Calculated properties

Crystal & Symmetry & System & Theory & Result \\
\hline
Hf4TiN5 (hafnium titanium nitride) & C2/m & +4.5% shear strain between [010] and [001] & PET-OMAD-S (machine-learned potential) & ΔE vs. the undeformed cell 13.86 meV atom⁻¹; tangential stress 8.870 GPa \\
Al2AsSb & R3m & +1% biaxial strain in the (11-20) plane & PBE & ΔE vs. the undeformed cell 1.858 meV atom⁻¹; mean biaxial stress (tension positive) 1.153 GPa \\